Q: What does PET-OMat-S+D3(BJ) (machine-learned potential) give for ZnTeO4 (P2/c)?
A: The average volume per atom is 11 A^3/atom.

Q: What does HSE06+D3 give for HfS2 (R-3m) (at 0.5 GPa)?
A: The average volume per atom is 23 A^3/atom.